First-principles data

Formula & Symmetry & System & Method & Remark & Result \\
\hline
H2* → 2H* step on Rh(211) precovered with hexafluoroacetylacetonate (hfac) at 2.2 per nm² & - & 1.78 nm² cell, hfac: hexafluoroacetylacetonate & RPBE//rev-vdW-DF2 & the search may have missed a lower arrangement of the layer; any barrier to entering the layer is left out & ETS relative to the gas-phase reactant 0.15 eV \\
α-quartz SiO2 & P3221 & C on Si's site next to Zr on Si's site, charge -1, spin 1/2, about C1 symmetry, nucleus: O with 2 Si at 1.60 Å, 2.72 Å from the atom with the most spin & PBEsol on HSE06 geometries & a lower, rearranged state exists & isotropic ¹⁷O hyperfine constant A_iso -9.15 MHz; ¹⁷O anisotropic HFCC A_aniso (A∥ = A_iso + 2A_aniso) -2.36 MHz; eQV_zz/h at the ¹⁷O nucleus -5.04 MHz; net spin within the atom's Voronoi cell 0.025 electrons \\